Computed values

tetragonal Ba3Ti2Te6 (I4/mmm, #139); DFT (r2SCAN) (remark: doubtful: the cell isn't fully relaxed); mean density of states in a window of roughly ±0.4 eV centred on EF: 0.454 states/eV per atom; spin polarisation in the vicinity of the Fermi level: 85.38 %; max. atomic spin moment ms: 0.915 Bohr magnetons
Zn3Cu (Pmmm); DFT-PBEsol (remark: without LO-TO splitting); highest phonon wavenumber at q = 0 (without LO–TO splitting): 209 1/cm